Computed values

Q: What does PBEsol ΔSCF on r2SCAN+rVV10 geometries give for a C atom (bonded to O and 2 C; one of 2 alike) of intact adsorbed acetylacetone (enol) on fluorinated anatase TiO2(101), with 5.2 terminal F and 5.2 bridging F per nm² (coverage 0.86 per nm²) (remark: not checked against measurements; a bond of the surface opens)?
A: The C 1s XPS binding-energy shift w.r.t. C bonded to O and 2 C in gas-phase 2,4-pentanedione (Hacac), bond lengths C-O 1.25 Å and C-C 1.43 to 1.50 Å is 1.05 eV.

Q: What does HSE06 on r2SCAN geometries give for an O atom (bonded to 3 In and 1 Zn; 3.15 Å from the defect) at interstitial H (charge +1; as a hydroxyl; nearest metals In at 2.7 Å, In at 2.7 Å, In at 2.9 Å, Zn at 3.1 Å and In at 3.1 Å) in amorphous In-Ga-Zn-O (In:Ga:Zn = 10:1:1) (remark: such values missed their lab check; a learned potential made the glass)?
A: The ¹⁷O quadrupole coupling constant (C_Q) is 3.82 MHz.

Task: estimate the DD-PBE0 on HSE06 geometries result for the complex formed by substitutional Zn and substitutional S (Zn(Si)–S(Si)) in Si (charge +1, spin 1/2, about Cs symmetry, nucleus: Si with 4 Si at 2.35 to 2.36 Å, 3.81 Å from the atom with the most spin, mean of 2 alike, the higher in isotropic coupling's size of 2 such) (remark: probably depends on the cell's size; the isotropic part lacks core polarization).
Answer: isotropic part of the ²⁹Si hyperfine tensor -4.61 MHz and b(²⁹Si) (A∥ = a + 2b) -2.77 MHz

Task: estimate the ωB97M-V/SMD//B3LYP-D4 result for Int2 (SiF₃-OSi(OH)₃ + H₃PO₄, Si–O cleavage, SiO₂ cluster model, aq.) (6 further explicit waters, etchant at 1 mol/L, associative path; at this point: adduct).
Answer: Wiberg bond index of the Si–O bond to the leaving group 0.60, central Si atomic charge (IAO) 1.94 e and IAO atomic charge on the departing O atom -1.02 e

Q: What does r2SCAN on HSE06 geometries give for Sn on Hf's site next to interstitial N in monoclinic HfO2 (P21/c) (charge +2, spin 1/2, about C1 symmetry, nucleus: O with 1 N at 1.37 Å and 3 Hf at 2.24 to 2.41 Å, 1.37 Å from the atom with the most spin) (remark: in a test radical the isotropic part was over 25% off the all-electron value)?
A: The ¹⁷O isotropic hyperfine coupling constant is -21.1 MHz and the anisotropic part b of the ¹⁷O hyperfine interaction (A∥ = a_iso + 2b) is -20.6 MHz.

Q: What does PBEsol give for the band of the bend of OH bonded to Si (mixed with the motion of the slab's own bonds; Si-O stretch of OH bonded to Si; the 2nd highest in wavenumber of 3 such; one mode per cell) at the reacting site before the step O-H* + Hf(NEtMe)4 → O-Hf(NEtMe)3* + HNEtMe on SiO₂ (amorphous, surface OH: 4.1 nm⁻²) (1.5 nm² cell) (remark: not checked against measurements; one small patch, and a learned potential made the glass; less sure, as it couples to atoms that were held; rough, from few k-points)?
A: The I_IR per cell (in-plane, x + y) is 190 km/mol.

Q: What does r2SCAN-D4//ωB97X-D3(BJ) give for the reaction of Nb(CH₃)₃Cl₂ with HI to form Nb(CH₃)₃ClI and HCl in the gas phase (remark: the same calculation in ωB97M-V missed its lab check on transition metals' reaction enthalpies)?
A: The reaction enthalpy ΔH_r (298 K) is 21.5 kJ mol⁻¹.

Task: estimate the DLPNO-CCSD(T)/CBS//B3LYP-D4 plus ωB97M-V/SMD solvation result for the reaction of H₃O⁺(aq) with the low-k SiOCH model cluster Si(CH₃)(OH)₂-OH that hydrolyzes the Si–O bond (3 further explicit waters, etchant at 1 mol/L, associative path) (remark: this method missed its lab check; the change with temperature is unreliable; probably too high, as the hydronium must stay beside the bond).
Answer: log₁₀(k_TST/s⁻¹) per bond (80 °C, [etchant] = 1 M) -0.8 and log₁₀(k_TST/s⁻¹) per bond (160 °C, [etchant] = 1 M) -0.1

Q: What does PBEsol on HSE06 geometries give for technetium on the gallium site in GaInO4Zn (P2/m, #10) (Ga and Zn ordered in rows, charge 0, spin 2, about Cs symmetry, nucleus: Ga with 5 O at 1.84 to 2.23 Å, 3.41 Å from the atom with the most spin, mean of 2 alike) (remark: the isotropic part lacks core polarization)?
A: The ⁶⁹Ga isotropic hyperfine coupling is 47.4 MHz and the dipolar hyperfine coupling T(⁶⁹Ga) (A∥ = A_iso + 2T) is 1.32 MHz.

Q: What does r2SCAN on HSE06 geometries give for the complex formed by substitutional Sn and substitutional O (Sn(C)–O(C)) in C (Fd3̄m) (charge +1, spin 1/2, about Cs symmetry, nucleus: C with 4 C at 1.53 to 1.55 Å, 2.32 Å from the atom with the most spin, mean of 2 alike)?
A: The spin density integrated over the atom's Voronoi cell is 0.044 electrons.

Task: estimate the r2SCAN result for interstitial O near the SiO₂/Al₀.₂₅Ga₀.₇₅N interfaces on both polar faces (2.4 Å into the Al0.25Ga0.75N from interface 2, the N face, (000-1), of Al0.25Ga0.75N against SiO2, bonded to 2 Al + 2 Ga at charge +2, bonded to 2 Al + 1 Ga at charge -2) (remark: one site in one model; a metastable level in HSE06; includes a wider rearrangement of the stack; not converged with the cell's size; an unsure charge correction; the same calculation in HSE06 missed its lab check).
Answer: energy of the -1/-2 transition level relative to the valence-band edge of Al₀.₂₅Ga₀.₇₅N 1.47 eV

Q: What does r2SCAN with semicore states give for an O atom (bonded to 3 Ga at 1.90 to 1.93 Å) in amorphous In-Ga oxide (In:Ga = 1:2) (defect-free, quenched sample 5) (remark: such values missed their lab check; a learned potential made the glass)?
A: The ¹⁷O quadrupole coupling constant (C_Q) is 3.84 MHz.

Task: estimate the r2SCAN with semicore states result for an O atom (bonded to 2 Ga and 2 Zn at 1.88 to 2.47 Å) in amorphous oxide of Ga and Zn in the atomic ratio 1:1 (defect-free, quenched sample 7) (remark: such values missed their lab check; a learned potential made the glass).
Answer: ¹⁷O quadrupole coupling constant (C_Q) 3.58 MHz

Q: What does HSE06 give for Mg on Zr's site next to Sc on Zr's site in monoclinic ZrO2 (P21/c) (in its lowest form at each charge) (remark: not checked against measurements)?
A: The E_f(strained) − E_f(unstrained) for q = -1 at E_F = E_VBM, hydrostatic ΔV/V_0 = -1.5% is -12 meV, the E_f(strained) − E_f(unstrained) for q = -1 at E_F = E_VBM, hydrostatic ΔV/V_0 = +1.5% is 48 meV, the E_form(ε_biax = -2%) − E_form(ε_biax = 0), (001) plane, q = -1, E_F = E_V is 19 meV, the E_form(ε_biax = +2%) − E_form(ε_biax = 0), (001) plane, q = -1, E_F = E_V is -35 meV, the change in defect formation energy at -1% strain under uniaxial stress along [100], charge state -1, Fermi level at the VBM is 57 meV and the change in defect formation energy at +1% strain under uniaxial stress along [100], charge state -1, Fermi level at the VBM is -51 meV.

Q: What does ωB97X-D3(BJ) give for the initial complex of TaH₃Cl₂ with SiH₄ on the gas-phase ligand-exchange pathway to TaH₄Cl + SiH₃Cl (singlet)?
A: The Si–Cl separation for the bond created by the reaction is 3.84 angstrom and the bond order (Mayer) of the Si–Cl bond formed on going from reactants to products is 0.00.

Task: estimate the r2SCAN on HSE06 geometries result for Nb on the Si site (Nb(Si)) in zinc-blende Si₀.₅Ge₀.₅ (F4̄3m) (an ordered alloy, charge 0, spin 1/2, about D2d symmetry, nucleus: Nb with 4 Ge at 2.54 Å, part of the defect and with the most spin) (remark: not checked against measurements).
Answer: ⁹³Nb quadrupolar coupling constant (C_Q) -40.5 MHz